Calculated properties

With r2SCAN+U, we obtain for manganese vanadium oxide (Mn2VO6) (P4_2/mnm, #136) a Mn–O nearest-neighbor distance of 1.89 Å and a V–O nearest-neighbor distance of 1.90 Å.